DFT results

When cuprous oxide (Fd3̄m, cubic) is calculated with r2SCAN+rVV10, the total-energy difference E − E_Pn3̄m is 279.8 meV/atom.